Within RPBE//r²SCAN+rVV10, the reaction Mo(NtBu)2(NMe2)2 → Mo(NtBu)(NMe2)2* + NtBu* (Mo(NtBu)2(NMe2)2 = bis(tert-butylimido)bis(dimethylamido)molybdenum) on clean (0001) facet of Ru (supercell area of 1.57 nm²) (remark: r2SCAN+rVV10 missed its lab check on barriers; other bonds change too) is found to have an activation energy from the adsorbed state of 0.63 eV, a transition-state energy relative to the separated reactants of 1.19 eV and a largest barrier from any local minimum along the path of 0.28 eV.
The reaction Cl(surface) + 1/2 F2(g) → F(surface) + 1/2 Cl2(g) on 2×1-reconstructed Si0.5Ge0.5(100) surface, one Cl per dimer atom, after 1.6 Cl per square nanometre are replaced by F (cell area 1.23 nm²) was studied in rev-vdW-DF2//r²SCAN+rVV10 (remark: r2SCAN+rVV10 missed its lab check on metals; one random arrangement of the alloy), where its average reaction energy from zero to this coverage equals -1.97 eV.
the elementary step MoNCl3* → MoCl3* + N* over Mo/N-terminated β-Mo2N(001) was studied in optB88-vdW//rev-vdW-DF2 (remark: this method puts whole depositions too far uphill), where its reaction energy with each species adsorbed separately equals 0.41 eV.
gaseous AsClBr (name: bromochloroarsenic) was studied in r²SCAN-D4//ωB97X-D3(BJ) (remark: not checked against measurements), where its vertical ionisation energy (VIE) equals 8.60 eV, its adiabatic ionization potential equals 8.52 eV and its vertical first electron affinity equals 1.46 eV.
FeAl6 [Cmcm] (r2SCAN structure, axes b < a < c) was studied in HSE06 + Boltzmann transport with a constant mean free path (remark: the same calculation in r2SCAN missed its lab check; a component's sign depends on the scattering that is assumed; so anisotropic that a polycrystal's value can lie far from the mean), where its ordinary low-field Hall coefficient RH for B ∥ a at 295 K (negative for electrons) equals -1.64 ×10⁻¹⁰ m³/C, its weak-field ordinary Hall coefficient at 295 K with the magnetic field along the b axis equals -3.95 ×10⁻¹⁰ m³/C, its low-field ordinary Hall coeff. (295 K, B ∥ c, n-type negative) equals 12.5 ×10⁻¹⁰ m³/C and its direction-averaged initial slope dρ_H/dB of the ordinary Hall resistivity at 295 K (negative if electron-like) equals 2.29 ×10⁻¹⁰ m³/C.
a vacuum-separated Hf0.5Zr0.5O2 (110) slab containing 7 cation layers and constructed from the monoclinic structure (space group P21/c) (plane-by-plane Hf/Zr ordering, uncovered surfaces) was studied in one-shot HSE06 on r²SCAN+rVV10 orbitals and geometries (remark: not checked against measurements), where its E_surf (mean of both faces) equals 1.62 J/m², its energy measured from that of the bulk P21/c monoclinic structure equals 552.1 meV per cation and its bulk energy of the parent phase with respect to monoclinic P21/c bulk equals 0.1 meV per cation.
Within rev-vdW-DF2 with HSE06 band edges, a substitutional indium impurity at the aluminum site in wurtzite AlN [#186] (chemical potentials referenced to the elemental phases) (remark: not checked against measurements) is found to have a defect formation energy with EF halfway between the VBM and CBM of 3.85 eV and a defect charge state q (EF at midgap) of 0.00 e.
A Zn atom (bonded to 4 O; 2.63 Å from the defect) at interstitial H (charge -1; as a hydroxyl; nearest metals Ga at 2.4 Å, Zn at 2.5 Å, Zn at 2.5 Å, Zn at 2.6 Å and Zn at 3.0 Å) in amorphous Ga-Zn-O with Ga:Zn = 1:5 was studied in DFT (r2SCAN) (remark: such values missed their lab check; a learned potential made the glass; it may ionize in a larger cell; metals trap two of the electrons, and in HSE06 such forms are almost never as stable as charge +1; includes a lasting rearrangement of the glass), where its C_Q (e²qQ/h) of ⁶⁷Zn equals 10.2 MHz and its electric field gradient asymmetry parameter equals 0.86.
Within ωB97X-D3(BJ), the TS of the ligand exchange Rh(CH2CHCH2)(CO)2(g) + BH3(g) → RhH(CO)2(g) + BH2CH2CHCH2(g) (singlet pathway, elementary step 2 of 2) is found to have an imag. freq. (abs. value) of 173 cm⁻¹, an additional inter-reactant Rh–B bond distance of 2.52 angstrom, a Mayer bond index of the additional Rh–B bond joining the two reactants of 0.29 and a total Hirshfeld charge of the reactant 1 fragment of 0.21 e.
The reaction [C4H9O3P]H* + HfCp2Me2 → [C4H9O3P]Hf(C5H5)2Me* + CH4 (HfCp2Me2 = bis(cyclopentadienyl)dimethylhafnium) at a full inhibitor layer of butylphosphonic acid (bound by BuPO3H2 + OH* → PC4H10O3* + H2O; 3.4 per nm²) on non-crystalline SiO2 with 4.1 surface OH groups per square nanometer (1.45 nm² supercell, gas pressure 10 Pa) was studied in transition-state theory on optB88-vdW//r²SCAN+rVV10 (remark: not checked against measurements; one patch of a glass that a learned potential made; the slab has a lower form; with estimated vibrations), where its log10 of the net rate per site in s⁻¹ at 150 °C, for this reaction in the absence of competing ones equals 3.0, its log10 of the net rate per site in s⁻¹ at 250 °C, for this reaction in the absence of competing ones equals 2.2 and its log10 of the net rate per site in s⁻¹ at 350 °C, for this reaction in the absence of competing ones equals 1.6.
Within a collision-limit estimate on ωB97M(2)//PBE0-D3(BJ), the gas-phase reaction Mo(NEtMe)6 → Mo(NEtMe)5 + NEtMe (remark: not checked against measurements; the functionals disagree widely) is found to have an upper-bound log10 k(p→∞) at 200 °C, with k in s⁻¹ of 2.6, an upper-bound log10 k(p→∞) at 300 °C, with k in s⁻¹ of 6.0 and an upper-bound log10 k(p→∞) at 400 °C, with k in s⁻¹ of 8.4.
Within HSE06 on r²SCAN geometries, an O atom (neighbours Ga at 1.84 Å (which has 4 O), Zn at 1.92 Å (4 O), In at 2.33 Å (4 O); 3.23 Å from the defect) at an O vacancy (charge +1; the missing O was bonded to 1 In, 1 Ga and 2 Zn; nearest metals In at 1.9 Å, Zn at 2.3 Å, Zn at 2.4 Å, Ga at 2.7 Å and Zn at 3.6 Å) in low-density non-crystalline InGaZnO4 (mass density 5.24 g/cm³) (remark: not checked against measurements; a learned potential made the glass; this form is never the stable one in HSE06) is found to have a ¹⁷O a_iso of -61.4 MHz, a principal ¹⁷O hyperfine coupling constant of smallest magnitude of -48.7 MHz, a ¹⁷O hyperfine tensor eigenvalue of second-largest magnitude of -48.9 MHz and a ¹⁷O hyperfine coupling Azz (largest-magnitude principal value) of -86.7 MHz.
Within HSE06 (partly with r²SCAN force constants) + T-matrix and Boltzmann transport, Al on Hf's site in monoclinic HfO2 [P21/c] (charge -1, no free-carrier scattering, 1e20 defects/cm³, averaged over directions) (remark: the same calculation in r2SCAN missed its lab check on dopants that give free carriers; the defect's scattering is probably a little low; the host's anharmonic force constants fit less well than usual) is found to have a κ_lat at room temperature with boundary scattering (L = 20 nm) of 4.75 W/m-K, a κ_lat at room temperature with boundary scattering (L = 100 nm) of 7.13 W/m-K and a κ_lat at room temperature with boundary scattering (L = 1000 nm) of 9.85 W/m-K.
TiO2:Sc (rutile, 2 Sc_Ti + 1 V_O in 8 f.u.) (lowest arrangement found, (110) film clamped to the lattice of RuO2, space group Imm2) was studied in DFT-PBEsol (remark: not checked against measurements; for one orientation of the dopants), where its lowest non-acoustic phonon frequency at the gamma point (23-atom cell, LO-TO splitting omitted) equals 56 cm⁻¹ and its highest zone-centre optical phonon frequency in the 23-atom cell without LO-TO splitting equals 858 cm⁻¹.
a Si dangling bond (backed by two Ge and one Si) with Sb in place of the Si near the interface of HfO2/SiO2 on Si0.75Ge0.25(001) strained to Si (0.6 Å into the Si0.75Ge0.25 from interface 4, the lower (001) face of Si0.75Ge0.25 against SiO2) was studied in DFT (r2SCAN) (remark: one site in one model; not checked against measurements), where its passivation reaction energy (negative if exothermic) exchanging atoms with rhombohedral Sb and Si (Fermi level at mid-gap of Si0.75Ge0.25) equals -1.04 eV.
Within r²SCAN+rVV10, polar orthorhombic (Pca21) ZrO2 with Gd on 6.25% of the cation sites and compensating vacancies on 1.56% of the O sites (ε_biax = +1%, (111) film, one Zr30Gd2O63 SQS, monodomain, axes: 1 long, 3 along P (P = 0 in fluorite)) (remark: not checked against measurements) is found to have an elastic stiffness coefficient c44 (Voigt notation) of 72 GPa, an elastic stiffness coefficient c55 (Voigt notation) of 67 GPa and an elastic stiffness coefficient c66 (Voigt notation) of 102 GPa.
A Cl atom (bonded to Al of the surface) of the adsorbed product of the step HfCl4 → HfCl3* + Cl* on uncovered (111) face of aluminum (adsorbed at an areal density of 0.91/nm²) was studied in PBEsol ΔSCF on r²SCAN+rVV10 geometries (remark: not checked against measurements; the product may have lower forms), where its BE(Cl 2p3/2) + Φ(adsorbate-free surface) − BE(Cl 2p3/2, Cl bonded to Hf in HfCl4 gas) equals -3.95 eV.
Mg at the Σ17 (530)[001] symmetrical tilt grain boundary in body-centred cubic Mo (solute replacing Mo at 0.5 Å from the GB plane, coverage of 1 atom per 0.87 nm²) was studied in DFT (r2SCAN) (remark: this method missed its lab check), where its impurity segregation energy with respect to the substitutional position in bulk Mo (negative = attractive) equals -0.09 eV.
Within vdW-DF2, Al(NMe2)3 adsorbed on bare W(110) (intact molecule, surface coverage 0.88 nm^-2) is found to have a length of the shortest adsorbate-to-surface Al-W bond of 2.75 angstrom.
the gas-phase dissociative electron attachment e⁻ + MoO(OMe)2 → MoO(OMe) + OCH3⁻ was studied in ωB97M-V//ωB97X-D3(BJ) (remark: not checked against measurements; a ground state's spin is unsure), where its 0 K thermochemical limit for the reaction equals 2.42 eV.
Within r²SCAN+rVV10//rev-vdW-DF2, the reaction H2* → 2 H* on Al-terminated θ-CuAl2(001) precovered with 9.6 Cl per nm² (A = 1.46 nm²) (remark: the same calculation in rev-vdW-DF2 missed its lab check on clean surfaces' barriers; the surface itself rearranges; the layer has a lower arrangement that the search missed; the saddle has no imaginary mode on a rigid slab; may include a further rebuilding of the surface; DFT didn't follow the whole path) is found to have a forward activation barrier from the adsorbed reactant of 1.10 eV and a reverse barrier height, Eb,rev, from products at infinite separation on the surface of 1.52 eV.
O migration by the interstitial mechanism in zinc-blende ZnS [F-43m] (path: the lowest for long-range travel, charge -2) was studied in hybrid DFT (HSE06) (remark: not checked against measurements), where its lowest eigenvalue of the saddle-point elastic dipole tensor relative to the orientation-averaged ground state (positive for lattice expansion) equals -10.5 eV, its second-largest eigenvalue of the migration dipole tensor P_sad − ⟨Pgs⟩, ground state averaged over its orientations, positive sign for dilation equals -7.2 eV and its largest principal value of the saddle-point elastic dipole tensor relative to the orientationally averaged ground-state dipole tensor (positive for lattice expansion) equals 4.5 eV.
Within DFT (r2SCAN), Na on Zn's site next to Si on Zn's site in wurtzite ZnO [P63mc] (charge +1) (remark: such values missed their lab check) is found to have an initial-state O 1s core-level shift (CLS, binding-energy scale) from pristine bulk for one atom in the shell 3.6 Å from the defect center, higher in value of the shell's 2 site classes of 0.40 eV.
Within rev-vdW-DF2, Ti(CH3C(CH2)CH3)(N(CH3)2)2Cl adsorbed on Al-terminated Al3Ti(110) (remark: this method missed its lab check) is found to have a formation energy with Ti(s), CH4(g), NH3(g), HCl(g) and H2(g) as reference species of 2.59 eV.
Within r²SCAN+rVV10//rev-vdW-DF2, NCO adsorbed on Cu(111) (remark: the same calculation in rev-vdW-DF2 missed its lab check) is found to have a formation energy (gas-phase reference states: NH3, CH4, H2O, H2) of 2.31 eV.
Within ωB97M-V/C-PCM//B3LYP-D4, the aqueous oxidation of the Si-Si bond of SiH2(OH)-SiH2PH2 (a cluster model of phosphorus-doped silicon) by H2O2 (stepwise oxidation mechanism, 3 additional explicit waters, etchant concentration 1 mol/L) (remark: this method missed its lab check; in ωB97M-V/SMD it lies below a neighboring minimum, so is no barrier from that side) is found to have an activation free energy ΔG‡ from the isolated reactants to TS1 at 25 °C (H transfer with formation of the Si-O bond) of 76.1 kJ/mol.
Within PBEsol ΔSCF on HSE06+D3(BJ) geometries, a Se atom (bonded to 3 W at 2.49 to 2.54 Å; 3.1 Å from the defect's centre; 1.7 Å into the monolayer WSe2 from the interface) at a Se vacancy (charge 0; 1.6 Å into the monolayer WSe2 from the interface) in a stack of a-HfO2-coated WSe2 monolayer (remark: atoms' shifts narrowly missed their lab check; one small model of the interface) is found to have a defect-induced shift in the Se 3d binding energy of the same atom of -0.02 eV, an initial-state contribution to the Se 3d core-level shift relative to the same atom without the defect of 0.00 eV and a final-state contribution to the Se 3d core-level shift relative to the same atom without the defect of -0.02 eV.
the reconstructed hydroxylated (0001) surface of hexagonal La2O3, carrying OH groups, following adsorption of 1.7 HF per nm² (cell area 1.20 nm²) was studied in r²SCAN+rVV10 (remark: a rebuilt layer, which a real surface needn't reach; from a provisional projection), where its ⟨ICOHP⟩ of intact O–La back bonds before modification (lifted surface O bearing 1 added H) equals -4.29 eV and its mean ICOHP per surviving O–La back bond on the modified surface (lifted surface O bonded to 1 of the added H atoms) equals -2.49 eV.
Within DD-PBE0, interstitial O in amorphous In-Ga-Zn oxide (In:Ga:Zn = 2:3:1) (at a site where it rests at charge 0 as a peroxide ion, with O bonded to Ga at 1.95 Å, In at 2.11 Å, and O bonded to Ga at 2.09 Å, In at 2.17 Å, In at 2.27 Å) (remark: a learned potential made the glass; not checked against measurements, and a related check on crystals missed; one site in one model) is found to have a charge-state transition level (2−/0) under the CBM of 1.61 eV and a charge-state transition level (2−/0) referenced to the VBM of 2.14 eV.
Within DFT (r2SCAN), an O vacancy in amorphous In-Ga-Zn oxide (In:Ga:Zn = 4:1:1) (174-atom sample no. 6, Fermi level at the conduction band minimum, against ½O2) (remark: a learned potential made the glass; not checked against measurements) is found to have a formation energy at the most stable site in charge state +2 of 1.49 eV and a formation energy at the most stable site in charge state 0 of 2.45 eV.
LaPt [#63] ((101) surface orientation, in-plane transport direction orthogonal to [10-1], no grain boundaries, purely diffuse surface scattering) was studied in r²SCAN + a Boltzmann size-effect model (remark: not checked against measurements; its bulk resistivity comes from a calculation that missed its lab check), where its resistivity of a 5 nm wide square wire at 295 K equals 60.4 μΩ cm, its resistivity of a 10 nm wide square wire at 295 K equals 42.0 μΩ cm and its resistivity of a 20 nm wide square wire at 295 K equals 33.0 μΩ cm.
Within r²SCAN+rVV10, HBr adsorbate on the unpassivated Ta-terminated θ-TaN(0001) surface (intact molecule, surface coverage 1.12 nm^-2) (remark: the surface is metastable, as it has a lower form; at best metastable, as a reacted form is lower in r2SCAN+rVV10) is found to have a deformation energy of the surface of 0.05 eV, a molecular deformation energy on adsorption of 0.03 eV, an interaction energy of the deformed adsorbate and surface of -0.60 eV, a nonlocal dispersion contribution to the adsorption energy of -0.21 eV, a change in zero-point energy upon adsorption of 0.02 eV and a maximum harmonic frequency of the adsorbate of 2162 cm⁻¹.